Simulation summary

crystal  symmetry  system  method  E_vac − E_F [eV]
Li3Mg2  C2/m, monoclinic  (010)-oriented surface, 9.6 Å thick  RPBE  3.20